| crystal | symmetry | system | theory | remark | result |
|---|---|---|---|---|---|
| La3Cu2Sn2 | Immm | (100) surface, 6.6 Å film | r2SCAN+D3(BJ)-ATM | - | density of states within about 0.2 eV of the Fermi level 0.926 states/eV per atom; largest spin moment on one atom 0.382 μB |
| Zr3Pt3ZnAl2 | Amm2 | (010) surface, 18.3 Å film | r²SCAN | - | density of states within about 0.2 eV of the Fermi level 0.569 states/eV per atom |
| Ga2 Mn2 Sn1 | - | (0001)-oriented slab, about 15 Å thick, orientation given in the ordered crystal's axes, with cadmium in place of the outermost gallium | r²SCAN | - | density of states within about 0.2 eV of the Fermi level 0.515 states/eV per atom; spin polarisation near the Fermi level -54.23 %; largest spin moment on one atom 3.217 μB |
| Ba1 Ga1(100) slab | I4/mmm | 3.7 Å thick | r²SCAN | - | density of states within about 0.2 eV of the Fermi level 1.212 states/eV per atom |
| SrPtIn | P213 | (001) surface, 14.0 Å film | r²SCAN | - | density of states within about 0.2 eV of the Fermi level 0.480 states/eV per atom |
| SnGe5 | P21/m | (001) surface, 10.1 Å film, hydrogen-capped | PBEsol | - | density of states within about 0.2 eV of the Fermi level 0.023 states/eV per atom; surface energy relative to the bulk and H2 molecules 0.297 J/m² |
| Nb2Mo3S7Se3 | Cm | sheet, 2 layers | optB88-vdW | - | density of states within about 0.2 eV of the Fermi level 0.287 states/eV per atom |
| Zr6AuAg | I4/mmm | (100) surface, 11.2 Å film | HSE06 | - | density of states within about 0.2 eV of the Fermi level 0.924 states/eV per atom |
| Cu2 Hf2 Pd1(100) slab | P4/mbm | 13.6 Å thick | r²SCAN | - | density of states within about 0.2 eV of the Fermi level 0.782 states/eV per atom |
| Ca1 Mg2 Y3(110) slab | P4/mmm | 10.6 Å thick | SG4 | - | density of states within about 0.2 eV of the Fermi level 1.475 states/eV per atom |
| Ir(0001) slab | P6_3/mmc | 11.1 Å thick | r2SCAN+SOC | - | density of states within about 0.2 eV of the Fermi level 1.187 states/eV per atom |
| TaMo | C2/m | (100) surface, 4.0 Å film | HSE06 | - | density of states within about 0.2 eV of the Fermi level 0.794 states/eV per atom |
| MgRhSb | F-43m | - | HSE06 | - | density of states within about 0.2 eV of the Fermi level 0.466 states/eV per atom; mean Fermi velocity 9.062 10⁵ m/s |
| Ag1 Rh2 Zn3(101) slab | P4/mmm | 11.5 Å thick | r2SCAN+SOC | - | density of states within about 0.2 eV of the Fermi level 0.345 states/eV per atom |
| B4 Ca1 Nb1(11-20) slab | P6/mmm | 7.7 Å thick | HSE06 | - | density of states within about 0.2 eV of the Fermi level 0.299 states/eV per atom |
| C2 Mn1 Y1(11-20) slab | P6_3/mmc | 5.0 Å thick | HSE06 | doubtful: the cells may differ in a second way, such as a distortion that only some of them made, so their differences needn't come from the stated change | density of states within about 0.2 eV of the Fermi level 0.163 states/eV per atom; spin polarisation near the Fermi level -37.44 % |
| Ce2 Pb1 Pd2(100) slab | P4/mbm | 11.7 Å thick | r2SCAN+SOC | - | density of states within about 0.2 eV of the Fermi level 3.370 states/eV per atom |
| Al1 Cr1 Mn2 | P4/mmm | - | r²SCAN | doubtful | density of states within about 0.2 eV of the Fermi level 1.025 states/eV per atom; mean Fermi velocity 1.886 10⁵ m/s; spin polarisation near the Fermi level -2.82 %; largest spin moment on one atom 2.425 μB |
| Ca2 Ge1 Pd2(100) slab | C2/c | 9.4 Å thick | PBEsol | - | density of states within about 0.2 eV of the Fermi level 0.488 states/eV per atom |
| O2 Rh1(111) slab | Pa-3 | 8.3 Å thick | r²SCAN | - | density of states within about 0.2 eV of the Fermi level 0.766 states/eV per atom |
| Ti2MnIn | P4/mmm | - | LDA | - | density of states within about 0.2 eV of the Fermi level 0.496 states/eV per atom; mean Fermi velocity 2.378 10⁵ m/s |
| Cu2 Ga1 Pt1 Sc4 | R-3m | - | r²SCAN | - | density of states within about 0.2 eV of the Fermi level 0.653 states/eV per atom |
| Cu1 Rh2 W1 | - | (100)-oriented slab, approximately 8 Å in thickness, {110}-oriented with respect to the parent tetragonal axes | BEEF-vdW | - | density of states within about 0.2 eV of the Fermi level 1.045 states/eV per atom |
| La2 Pd2 Pt1 | Immm | - | HSE12s+SOC | - | density of states within about 0.2 eV of the Fermi level 0.466 states/eV per atom |